r2SCAN+rVV10 predicts that the 8-formula-unit perovskite SrHfO3 cell containing 1 Ga and 1 Ta in place of Hf atoms (lowest in energy of the arrangements tried, relaxed to σij = 0, P-1 space group) (remark: not checked against measurements) has a mean bond length of Ga of 2.013 Å, a shortest bond of Ga of 1.984 Å, an effective coordination number of Ga of 5.9, a largest displacement of Ga from its ideal site of 0.00 Å and a largest displacement of O from its ideal site of 0.49 Å.